First-principles data

Ba2 Ga1 Pt4 Sn3 (#115) was studied in r2SCAN meta-GGA, where its Fermi-level density of states g(E_F) in the presence of SOC equals 0.62 per eV per atom.

Cu1 Sc2 Sn6 (#65) was studied in r2SCAN meta-GGA, where its Fermi-level density of states g(E_F) in the presence of SOC equals 0.32 per eV per atom.

K1 Np1 S3 (#221) was studied in r²SCAN+rVV10, where its Fermi-level density of states g(E_F) in the presence of SOC equals 0.35 per eV per atom.

Within r2SCAN meta-GGA, Co2 Ir1 Ni1 Se8 (#10) is found to have a Fermi-level density of states g(E_F) in the presence of SOC of 0.23 per eV per atom.

Within r2SCAN meta-GGA, TaMoCo6 (P-6m2) is found to have a Fermi-level density of states g(E_F) in the presence of SOC of 0.57 per eV per atom.

Au2 Ca1 La1 Zn2 (#164) was studied in r2SCAN meta-GGA, where its Fermi-level density of states g(E_F) in the presence of SOC equals 0.60 per eV per atom.

Within r²SCAN+rVV10, As1 Ba1 Bi1 Pt1 (#63) is found to have a Fermi-level density of states g(E_F) in the presence of SOC of 0.37 per eV per atom.

AgSn4 (P4/nbm) was studied in r2SCAN meta-GGA, where its Fermi-level density of states g(E_F) in the presence of SOC equals 0.49 per eV per atom.

SrAuAl2 (Cmcm) was studied in r2SCAN meta-GGA, where its Fermi-level density of states g(E_F) in the presence of SOC equals 0.37 per eV per atom.

alpha-ThSi2-type americium disilicide was studied in r2SCAN meta-GGA, where its Fermi-level density of states g(E_F) in the presence of SOC equals 0.26 per eV per atom.

Ba1 Ga1 Pd1 Sn1 (#160) was studied in r2SCAN meta-GGA, where its Fermi-level density of states g(E_F) in the presence of SOC equals 0.53 per eV per atom.

Mg6PtAg3 (P21/m) was studied in r2SCAN meta-GGA, where its Fermi-level density of states g(E_F) in the presence of SOC equals 0.28 per eV per atom.

C1 Hf1 Ta1 (#156) was studied in r2SCAN meta-GGA, where its Fermi-level density of states g(E_F) in the presence of SOC equals 0.80 per eV per atom and its atomization energy per atom with SOC equals 7.73 eV/atom.

Within r2SCAN meta-GGA, Hf2Ni3Rh3 (Pmmm) is found to have a Fermi-level density of states g(E_F) in the presence of SOC of 0.43 per eV per atom and an atomization energy per atom with SOC of 5.84 eV/atom.

Cu4 Pr3 Sn4 (#71) was studied in r2SCAN meta-GGA, where its Fermi-level density of states g(E_F) in the presence of SOC equals 0.21 per eV per atom.

Within r2SCAN meta-GGA, Au1 Se4 Y5 (#87) is found to have a Fermi-level density of states g(E_F) in the presence of SOC of 0.31 per eV per atom.

Ir7 Mg4 P6 (#229) was studied in r2SCAN meta-GGA, where its Fermi-level density of states g(E_F) in the presence of SOC equals 0.25 per eV per atom and its atomization energy per atom with SOC equals 4.92 eV/atom.

Pt1 Ru1 U4 (#1) was studied in r2SCAN meta-GGA, where its Fermi-level density of states g(E_F) in the presence of SOC equals 1.51 per eV per atom.

Hf1 Ir1 Ni4 (#216) was studied in r2SCAN meta-GGA, where its Fermi-level density of states g(E_F) in the presence of SOC equals 0.53 per eV per atom and its atomization energy per atom with SOC equals 5.53 eV/atom.

Ge4 La2 Pt1 Ru3 (#115) was studied in r2SCAN meta-GGA, where its Fermi-level density of states g(E_F) in the presence of SOC equals 0.47 per eV per atom.

Co1 Ga5 Yb1 (#123) was studied in r2SCAN meta-GGA, where its Fermi-level density of states g(E_F) in the presence of SOC equals 0.50 per eV per atom.

Ag1 Np1 O6 Pd1 (#15) was studied in r2SCAN meta-GGA, where its Fermi-level density of states g(E_F) in the presence of SOC equals 0.30 per eV per atom.

Within r²SCAN+rVV10, Bi1 Sb1 Sn1 Zn1 (#160) is found to have a Fermi-level density of states g(E_F) in the presence of SOC of 0.18 per eV per atom.

Within r2SCAN meta-GGA, Hf2ZrNi3PdAs4 (Pm) is found to have a Fermi-level density of states g(E_F) in the presence of SOC of 0.12 per eV per atom.